HSE06 on r²SCAN geometries run on a-Ga2O3, Ga atom (neighbours O at 1.82, 1.83, 1.85 and 1.85 Å; nearest metal Ga at 2.96 Å; 2.15 Å from the defect) at an O vacancy holding one H (charge 0; as H on metal; the missing O was bonded to 3 Ga; nearest metals Ga at 2.2 Å, Ga at 2.4 Å, Ga at 2.6 Å, Ga at 3.1 Å and Ga at 3.3 Å) (remark: a learned potential made the glass; this form is never the stable one in HSE06) finished: spin-up minus spin-down s-electron count in the atomic PAW sphere = -0.001 electrons, p-orbital spin population in the atom's PAW sphere = -0.001 electrons, on-site d spin population (PAW sphere) = 0.000 electrons
PBEsol ΔSCF on r²SCAN+rVV10 geometries run on pristine AlN(10-10), O atom (bonded to H and C, and to Al of the surface) of intact adsorbed EtOH, coverage 1.08 per nm² (remark: its lab check passed, but had no case like this; at best metastable, as a reacted form is lower) finished: O 1s BE (vs. E_vac of the adsorbate-free surface, one-point calibration to experiment) = 539.62 eV
r²SCAN on r²SCAN+rVV10 geometries run on amorphous SiO2 after drying, with 1.4 free OH/nm² and exposed, strained Si centers, C atom (bonded to 3 H and C) of intact adsorbed HexSH, coverage 0.69 per nm² (remark: one small patch, and a learned potential made the glass; the surface is metastable, as it has a lower form) finished: Bader charge on C in the ground state = 0.02 e, atoms-in-molecules (AIM) charge on C with the core vacancy present and its charge counted = -1.08 e, adsorbate's uptake of Bader electrons in response to core ionisation (overstates the charge transfer) = 0.04
PBE0-D3(BJ)//ωB97X-D3(BJ) run on the gas-phase ion-pair formation e⁻ + Ni(PF3)2 → Ni(PF3)⁺ + PF3⁻ + e⁻ (remark: not checked against measurements; the double hybrid and the other functionals disagree) finished: thermochemical onset at 0 K = 8.95 eV
HSE06-D3(BJ)//r²SCAN+rVV10 with a CCSD(T) cluster correction run on otherwise H-covered Si(001)-2×1 with rebonded SB steps, reaction SiH2(g) → SiH2* (addition to dangling bonds; the Si atom bridges the two sites) at the two atoms of the upper terrace's last dimer (bare Si and bare Si), 4.73 nm² cell (remark: not checked against measurements; a structure isn't fully relaxed) finished: E_rxn (product vs. separated reactants) = -3.44 eV
ωB97M-V//ωB97X-D3(BJ) run on gaseous Ga(NEt2)2, name: bis(diethylamido)gallium finished: rms radius of the hole orbital for vertical ionization = 2.1 Å
ωB97M-V//ωB97X-D3(BJ) run on the gas-phase dissociation HfF3(NH2)⁻ → HfF3⁻ + NH2 (remark: not checked against measurements) finished: reaction energy for dissociation at 0 K = 3.47 eV
TASK on r²SCAN+rVV10 geometries run on 2H-MoS2 (P63/mmc) with Re on 12.5% of the Mo sites (2.3×10²¹ cm⁻³), bulk layered crystal, periodic array of neutral dopants, at the undoped r2SCAN+rVV10 lattice, no spin-orbit coupling (remark: the same calculation in HSE06 missed its lab check; the band edge that is followed isn't the host's outermost in this method) finished: calculated carrier-induced bandgap shift at matched electron density (undoped host, uniform neutralising background) = -0.019 eV
rev-vdW-DF2 run on the reaction CHC(CF3)O* → CHC(CF2)O* + F* on Cu(111) (remark: this method missed its lab check) finished: activation barrier relative to the adsorbed reactant = 0.99 eV
scalar-relativistic r²SCAN run on an isolated pair of neutral K and Ru atoms, lowest electronic state found, spin-unrestricted (remark: spin-contaminated, so the true ground state's may differ) finished: N_α − N_β at R = 2 Å = 1
ωB97M-V/SMD//B3LYP-D4 run on Si-N cleavage reaction in silicon nitride wet etching by aqueous OH⁻ (model cluster Si(NH2)2(OH)-NH2), 3 further explicit waters, etchant at 1 mol/L, associative path (remark: this method missed its lab check; ωB97M-V's Si-N barriers are far below those from measured etch rates) finished: Δ‡G at 25 °C (greatest increase from the reactants or any preceding local minimum) = 64.1 kJ/mol, log10 of the Eyring rate constant per bond (s⁻¹) at 25 °C and 1 M etchant = 1.6, log10 of the dilute-limit bimolecular TST rate constant per bond in M⁻¹ s⁻¹ at 25 °C = 1.6
LAK ΔSCF on r²SCAN geometries run on amorphous In-Zn-O with In:Zn = 1:2, In atom (neighbours O at 2.07, 2.14, 2.16, 2.17 and 2.22 Å; nearest metal Zn at 2.86 Å; 2.66 Å from the defect) at interstitial H (charge +1; as a hydroxyl; nearest metals Zn at 2.4 Å, Zn at 2.6 Å, Zn at 2.6 Å, In at 2.7 Å and In at 2.8 Å) (remark: not checked against measurements; a learned potential made the glass; without the cell's charged background, about 0.2 eV higher per unit of positive charge) finished: ΔBE(In 3d) relative to the In mean in the defect-free film = 0.47 eV
ωB97M-V//ωB97X-D3(BJ) run on gas-phase dissociative electron attachment e⁻ + Et2S → CH3CH2SCH2CH2⁻ (as loosely held pieces) + H, parent molecule: diethyl sulfide (remark: not checked against measurements) finished: thermochemical onset at 0 K = 2.51 eV
PBE0-D3(BJ) on r²SCAN+rVV10 geometries run on hydrogenated amorphous silicon carbon nitride (SiCN:H) with 21 at.% H (model composition Si46N32C26H28), reaction Si-N + HF → Si-F + H-N of one molecule with one Si-N bond, at one 1.73 Å bond picked as typical, with the attacked Si bonded to 2 N and 2 C, and the leaving N to 3 Si at angles of 121° and 122° to the bond (remark: the glass is a bond-switching model; this glass's gap and easiest reactions may be those of defects; the attacked bond doesn't fully break) finished: calculated product-state energy gap of the cell at the Gamma point = 4.68 eV
transition-state theory on optB88-vdW//r²SCAN+rVV10 (no better than guessing on published processes) run on bare Mo(110) versus amorphous Si3N4 with surface densities of 4.3 nm⁻² NH2 and 4.3 nm⁻² NH, initial uptake of MoCl5 after the inhibitor HCOOH (100 Pa; a full layer wherever it stays), precursor at 10 Pa (remark: r2SCAN+rVV10 missed its lab check on sticking probabilities; first steps on ideal surfaces, not a film's selectivity; one patch of a glass that a learned potential made; the limits are for a further step that takes 1 s or no time; the slab has a lower form; this approach missed its lab check on selectivity; uptake on Si3N4 may be too low) finished: lower estimate of log10 of the relative uptake rate, Mo(110) vs. Si3N4, at T = 250 °C = -6.0, upper limit of the common logarithm of the uptake rate on Mo(110) divided by that on Si3N4, 250 °C = 4.7
PBEsol ΔSCF on r²SCAN+rVV10 geometries run on Ir(111) surface with a 1/4 ML (2×2) oxygen overlayer in fcc hollow sites, Cl atom (in a molecule with no bond to the surface; bonded to 2 F) of intact adsorbed ClF3, coverage 0.98 per nm² (remark: not checked against measurements; partly dissociated, with a bond stretched by over 18%; at best metastable, as a reacted form is lower; a charge-transfer final state, so the main line may lie higher) finished: ΔE_B(Cl 2p3/2) relative to Cl bound to 3 F in ClF3(g), with the adsorbate-free work function φ added to the Fermi-referenced E_B = -5.78 eV